Computed values

With DFT-r2SCAN, we obtain for a neutral vacant S site in trigonal CIn2S (space group P3m1) (relative to the pure elements, supercell of 36 atoms) (remark: doubtful: it includes the strain energy of another functional's geometry) a defect formation energy of 2.61 eV.